Calculated properties

| formula | symmetry | case | functional | result | experimental value |
|---|---|---|---|---|---|
| Ti2CSb2 | R-3m, #166 | - | r²SCAN+rVV10 | formation energy -0.6 eV per atom | - |
| PtLa2 | Pnma, #62 | - | linear response in r²SCAN | electron-phonon coupling λ 0.93 | - |
| RhGaO3 | R3m, #160 | temperature: 300 | Boltzmann equation in r²SCAN | mean lattice thermal conductivity in r2SCAN at 300 K 64.7 W/(m K); lattice thermal conductivity in its worst direction at 300 K by the Boltzmann equation in r2SCAN 37.36 W/(m K); ratio of the best direction's lattice thermal conductivity to the worst's at 300 K by the Boltzmann equation in r2SCAN 2.10; mean width of the phonons, as a share of their frequency, at 300 K by the Boltzmann equation in r2SCAN 0.6 %; share of the lattice thermal conductivity that is tunnelling between modes at 300 K by the Boltzmann equation in r2SCAN 0.0 % | - |
| Li2HgGa | F-43m | - | r²SCAN, from the optical spectrum | plasma energy of the free electrons 7.07 eV | - |
| rhombohedral MoS2 | - | - | r²SCAN+D4 with independent particles and r²SCAN+D4's gap | electronic permittivity by independent particles 12.84; spread of the onset of absorption between polarisations 0.71 eV | MoS2 (2H, P63/mmc): electronic permittivity = 15.2 (in the basal plane, 298 K, Lorentz oscillator reflectance fit) |
| BaOHF | Imm2, #44 | - | r2SCAN | electronic permittivity 2.53 | - |
| ZrCu2Cl6 | C2/m, #12 | - | r²SCAN+rVV10 | formation energy -1.5 eV per atom | - |
| CaNaIBr2 | C2/m, #12 | - | r²SCAN+rVV10 | magnetic moment 0.0 μB per atom | - |